Computed values

formula, symmetry, system, method, relative weight of four-phonon processes in the scattering of heat-conducting phonons at 600 K (r2SCAN+U Boltzmann transport) [%], r2SCAN+U BTE phonon MFP at 50% thermal conductivity accumulation at 600 K [nm]
CrGaO3, #148, temperature: 600, r2SCAN+U, 8.6, 28.2